[r2SCAN+rVV10] NaTl3Sb2Te6 [C2/m]: formation energy = -0.32 eV per atom